DFT (PBEsol) run on C4Ge3Ti (P3m1, trigonal) (remark: without LO-TO splitting) finished: top optical phonon = 756 cm-1
DFT (PBEsol) run on Au3In (Pmmn, orthorhombic), -2% uniaxial strain along [001] (remark: without LO-TO splitting) finished: top optical phonon = 157 cm-1